AgNaSnTe2 (201) in Pnma, No. 62 was studied in r2SCAN+rVV10, where its specific surface energy equals 0.3 J/m².